Crystal & Space group & Case & Method & Remark & Result \\
\hline
sinoite (disilicon dinitride oxide) & - & nearest-neighbor Al$_\text{Si}$–H$_\text{i}$ pair, charge +1, spin 1/2, about C1 symmetry, nucleus: Al with 1 O at 1.68 Å and 3 N at 1.78 to 1.93 Å, part of the defect, 1.88 Å from the atom with the most spin & PBEsol on HSE06 geometries & the sign means little, as η is near 1 & quadrupole coupling eQVzz/h of ²⁷Al -11.1 MHz \\
alpha-aluminum fluoride & - & Sb$_\text{Al}$ & G0W0 from r2SCAN + r2SCAN relaxation energies & the host's gap may be too narrow; not converged with the cell's size; not checked against measurements & transition level above valence band (+1/0) 5.76 eV; transition level above valence band (0/-2) 11.11 eV \\
low-density amorphous InGaZnO$_{4}$ (4.75 g/cm³) & - & O atom (of a hydroxyl; neighbours Zn at 2.00 Å (which has 3 O), In at 2.20 Å (5 O), In at 2.36 Å (6 O); H at 0.966 Å; 0.97 Å from the defect) at interstitial H (charge -1; as a hydroxyl; nearest metals Zn at 2.4 Å, In at 2.7 Å, In at 2.8 Å, Zn at 2.9 Å and In at 2.9 Å) & HSE06 ΔSCF on r2SCAN geometries & a learned potential made the glass; metals trap two of the electrons, and in HSE06 such forms are almost never as stable as charge +1; includes a lasting rearrangement of the glass; without the cell's charged background, about 0.2 eV higher per unit of positive charge & core-level O 1s binding-energy shift (relative to its element's mean in the defect-free film) 1.24 eV \\
interstitially incorporated Ag in amorphous Na$_{2}$Si$_{2}$O$_{5}$ & - & q = +1, midgap Fermi level, mean over the most stable site in each supercell & r2SCAN & not checked against measurements; a learned potential made the glass & solution energy (against bulk Ag) 1.47 eV; solution energy (against a free Ag atom) -1.40 eV \\
a 2-atom Ta cluster on bare AlN(10-10) & - & lowest form found, unreacted with the surface & r2SCAN+rVV10 & this method missed its lab check; rests on an intact structure that is metastable against reacting with the surface & binding energy per atom against isolated adatoms (positive if bound) 0.61 eV; energy to detach one atom as an isolated adatom 1.21 eV; energy per atom relative to the bulk metal 3.06 eV; binding energy per atom against free atoms (positive if bound) 5.24 eV \\
Si$_{27}$C$_{18}$O$_{45}$H$_{54}$ model of organosilicate glass (SiCOH) with a methyl-to-silicon ratio of 2:3 & - & one H2O molecule, bottleneck geometry for a single cell: centre to nearest atom of the empty glass 2 Å, shortest guest–glass separation H···H 2.08 Å & transition-state theory on r2SCAN+rVV10 & not checked against measurements; the glass is a bond-switching model; a lower path may be missing; uncertain by an order of magnitude or more; a real film may be far more permeable & log10 of the permeability in mol/(m s Pa) (that cell's, dilute gas, 200 °C) -14.0; log10 of the permeability in mol/(m s Pa) (that cell's, dilute gas, 400 °C) -14.0 \\
4H-silicon carbide & P6$_{3}$mc, #186 & Si$_\text{i}$, 4H polytype, charge 0, Cs symmetry, local vibrational mode: the 3rd highest of 4 found about its light atoms, mostly of atoms other than the defect's Si, in a phonon gap & RPBE at r2SCAN's lattice & its lab check passed, but had no case like this; further local modes may be missing & harmonic wavenumber 682 cm-1 \\
a regular Si-Si bond near the interface of Si4O5N2 on Si(001) & - & 1.0 Å into the Si from interface 1, total charge 0, reaction: Si-Si + NH3 → Si-NH2 + H-Si & RPBE & one path at one site in one model; not checked against measurements & energy of the initial state relative to the neutral site alone and NH3 in the gas 0.44 eV; energy of the transition state relative to the neutral site alone and NH3 in the gas 2.83 eV; energy of the final state relative to the neutral site alone and NH3 in the gas 1.35 eV \\